Calculated properties

HfZr<sub>4</sub>V<sub>2</sub>N<sub>7</sub> (Cm, monoclinic) / PET-MAD-S 1.6 (machine-learned potential) / formation energy: -1.7 eV per atom
ordered W<sub>0.5</sub>Mo<sub>0.5</sub>Se<sub>1.5</sub>Te<sub>0.5</sub> (P3m1, trigonal) / rev-vdW-DF2 / formation energy: -0.5 eV per atom
LiAsI<sub>4</sub> (C2/m, monoclinic) / PBEsol+D3 / formation energy: -1.0 eV per atom
AgH<sub>4</sub>InO<sub>4</sub> (P2/m, monoclinic) / PBE+D3(BJ) / formation energy: -1.0 eV per atom